Q: What does harmonic transition-state theory on RPBE//rev-vdW-DF2 give for the reaction Mo(CH2CHCH2)Cp(CO)* → Mo(CH2CHCH2)(CO)* + (Cp)* on Mo(321) (remark: an adsorbate's ring lies on the surface, and has nearly left its metal; the saddle is mainly another motion than the bond's breaking)?
A: The log10 of the forward rate constant in s⁻¹ (200 °C) is 11.1, the log10 of the forward rate constant in s⁻¹ (300 °C) is 11.4 and the log10 of the forward rate constant in s⁻¹ (400 °C) is 11.6.

Task: estimate the harmonic transition-state theory on RPBE//rev-vdW-DF2 result for Si3H8* dissociation to SiH3SiH2* and SiH3* on the Si-terminated Mo3Si(110) surface at a precoverage of 5.9 I nm⁻² (surface cell area 1.35 nm²) (remark: it may split as it lands; the layer rearranges into a higher form than its reference, and a lower one may exist; no saddle, and the path may rise further; the reactant is unbound in this method, so this means little).
Answer: log10 of the forward rate constant in s⁻¹ (200 °C) -19.9, log10 of the forward rate constant in s⁻¹ (300 °C) -14.8 and log10 of the forward rate constant in s⁻¹ (400 °C) -11.2

Q: What does harmonic transition-state theory on RPBE//rev-vdW-DF2 give for the reaction Al(acac)* → Al* + acac* on Al/Cu-terminated η2-CuAl(001) (axes b < c < a) (acac: acetylacetonate) (remark: DFT didn't follow the whole path)?
A: The log10 of the forward rate constant in s⁻¹ (200 °C) is 8.7, the log10 of the forward rate constant in s⁻¹ (300 °C) is 9.7, the log10 of the forward rate constant in s⁻¹ (400 °C) is 10.5 and the log10 of the backward rate constant in s⁻¹ (300 °C, per site at unit coverages) is 7.5.

Q: What does harmonic transition-state theory on RPBE//rev-vdW-DF2 give for the dissociation of adsorbed SiH3N(CH3)2 into adsorbed N(CH3)2 and SiH3 on Ni/Si-terminated NiSi(010) (lattice parameters b < a < c)?
A: The log10 of the forward rate constant in s⁻¹ (200 °C) is 10.8, the log10 of the forward rate constant in s⁻¹ (300 °C) is 11.4, the log10 of the forward rate constant in s⁻¹ (400 °C) is 11.8 and the log10 of the reaction probability per collision from the gas (300 °C) is -4.3.

Q: What does harmonic transition-state theory on rev-vdW-DF2 give for the reaction Co(EtCp)* → Co* + (EtCp)* on Co/Si-terminated CoSi2(110) (remark: this method missed its lab check on barriers)?
A: The log10 of the forward rate constant in s⁻¹ (200 °C) is 9.8, the log10 of the forward rate constant in s⁻¹ (300 °C) is 10.4, the log10 of the forward rate constant in s⁻¹ (400 °C) is 10.8 and the log10 of the backward rate constant in s⁻¹ (300 °C, per site at unit coverages) is 7.2.

Task: estimate the harmonic transition-state theory on rev-vdW-DF2 result for Rh(CF3C(O)CC(CF3)O)(CO)2* → Rh(CO)2* + CF3C(O)CC(CF3)O* on Rh(111) (remark: this method missed its lab check on barriers; the saddle has no imaginary mode on a rigid slab; the barrier may be far too high, as the path may not begin at the reactant's lowest pose).
Answer: log10 of the forward rate constant in s⁻¹ (200 °C) 9.0, log10 of the forward rate constant in s⁻¹ (300 °C) 9.6 and log10 of the forward rate constant in s⁻¹ (400 °C) 10.1

Task: estimate the harmonic transition-state theory on r2SCAN+rVV10//rev-vdW-DF2 result for the reaction Ir(C2H4)2(acac)* → Ir(CH3C(O)CC(CH3)O)(C2H4)2* + H* on Ir(111) precovered with 2.5 acac per nm² (1.61 nm² cell, acac: acetylacetonate) (remark: the same calculation in rev-vdW-DF2 missed its lab check on clean surfaces' barriers; the barrier may be far too high, as the path may not begin at the reactant's lowest pose; may be too fast, as any rise to the separated fragments isn't counted).
Answer: log10 of the forward rate constant in s⁻¹ (200 °C) 3.1, log10 of the forward rate constant in s⁻¹ (300 °C) 4.1 and log10 of the forward rate constant in s⁻¹ (400 °C) 4.8

Q: What does harmonic transition-state theory on rev-vdW-DF2 give for the surface reaction RuF(ads) + H(ads) → Ru(ads) + HF(ads) on RuAl(110), Al/Ru-terminated (remark: this method missed its lab check on barriers; the saddle is only one stage's, and another may be higher; DFT didn't follow the whole path)?
A: The log10 of the forward rate constant in s⁻¹ (200 °C, per site at unit coverages) is -4.1, the log10 of the forward rate constant in s⁻¹ (300 °C, per site at unit coverages) is -1.1, the log10 of the forward rate constant in s⁻¹ (400 °C, per site at unit coverages) is 1.0 and the log10 of the backward rate constant in s⁻¹ (300 °C, per site at unit coverages) is 11.4.

Q: What does harmonic transition-state theory on rev-vdW-DF2 give for the reaction Hf(N(CH3)2)3(NH3)(Cp)* → Hf(N(CH3)2)3(Cp)* + NH3* on Hf/N-terminated HfN(100) (remark: this method missed its lab check on barriers)?
A: The log10 of the forward rate constant in s⁻¹ (200 °C) is 11.2, the log10 of the forward rate constant in s⁻¹ (300 °C) is 11.5, the log10 of the forward rate constant in s⁻¹ (400 °C) is 11.7 and the log10 of the backward rate constant in s⁻¹ (300 °C, per site at unit coverages) is 6.3.

Task: estimate the harmonic transition-state theory on rev-vdW-DF2 result for the reaction ZrCp2Cl2* + Al(C2H5)3* → Al(C2H5)3Cl* + ZrCp2Cl* on Al-terminated D023-ZrAl3(110) (remark: this method missed its lab check on barriers).
Answer: log10 of the forward rate constant in s⁻¹ (200 °C, per site at unit coverages) 6.7, log10 of the forward rate constant in s⁻¹ (300 °C, per site at unit coverages) 7.9, log10 of the forward rate constant in s⁻¹ (400 °C, per site at unit coverages) 8.7 and log10 of the backward rate constant in s⁻¹ (300 °C, per site at unit coverages) 6.6

Task: estimate the harmonic transition-state theory on r2SCAN+rVV10//rev-vdW-DF2 result for *BHN(C(CH3)(NCH3))(CH3) → *Me-amd + *BH over Ru(10-11) (Me-amd: N,N'-dimethylacetamidinate) (remark: the same calculation in rev-vdW-DF2 missed its lab check on barriers).
Answer: log10 of the forward rate constant in s⁻¹ (200 °C) 2.7, log10 of the forward rate constant in s⁻¹ (300 °C) 4.8, log10 of the forward rate constant in s⁻¹ (400 °C) 6.2 and log10 of the backward rate constant in s⁻¹ (300 °C, per site at unit coverages) 2.7

Task: estimate the harmonic transition-state theory on r2SCAN+rVV10//rev-vdW-DF2 result for the reaction AlH2(dmap)* → AlH2* + dmap* on Al/Cu-terminated θ-CuAl2(101) (dmap: 1-dimethylamino-2-propoxide) (remark: the same calculation in rev-vdW-DF2 missed its lab check on barriers; a bond is so stretched that an adsorbate may be little more than its pieces; the barrier may be far too high, as the path may not begin at the reactant's lowest pose; DFT didn't follow the whole path).
Answer: log10 of the forward rate constant in s⁻¹ (200 °C) 0.3, log10 of the forward rate constant in s⁻¹ (300 °C) 2.5 and log10 of the forward rate constant in s⁻¹ (400 °C) 4.1

Q: What does harmonic transition-state theory on rev-vdW-DF2 give for the reaction Al(CH3CH(CH2)CH3)(Me-amd)* → Al(CH3CH(CH2)CH3)* + Me-amd* on Al-terminated Ni2Al3(10-11) (Me-amd: N,N'-dimethylacetamidinate) (remark: this method missed its lab check on barriers; DFT didn't follow the whole path)?
A: The log10 of the forward rate constant in s⁻¹ (200 °C) is 4.9, the log10 of the forward rate constant in s⁻¹ (300 °C) is 6.5, the log10 of the forward rate constant in s⁻¹ (400 °C) is 7.7 and the log10 of the backward rate constant in s⁻¹ (300 °C, per site at unit coverages) is 5.2.

Q: What does harmonic transition-state theory on optB88-vdW//rev-vdW-DF2 give for the surface reaction SiH3Cl_ad → SiH3_ad + Cl_ad on Si-terminated MoSi2(112) (tetragonal phase) in the presence of 5.6 coadsorbed I per nm² (surface cell area 1.24 nm²) (remark: the same calculation in rev-vdW-DF2 missed its lab check on clean surfaces' barriers; the surface itself rearranges; the barrier may be too high, as the path starts above the reactants' lowest state; the layer rearranges into a higher form than its reference, and a lower one may exist; the search may have missed a lower arrangement of the layer)?
A: The log10 of the forward rate constant in s⁻¹ (200 °C) is -5.1, the log10 of the forward rate constant in s⁻¹ (300 °C) is -2.3, the log10 of the forward rate constant in s⁻¹ (400 °C) is -0.3 and the log10 of the backward rate constant in s⁻¹ (300 °C, per site at unit coverages) is 2.7.